First-principles data

RPBE//rev-vdW-DF2 predicts that SiF₄(ads) → SiF₃(ads) + F(ads) on Mo(321) at a Si precoverage of 16.2 nm⁻² (supercell area of 1.11 nm²) (remark: the surface itself rearranges) has an activation energy of the reverse reaction from the separately adsorbed products of 1.52 eV.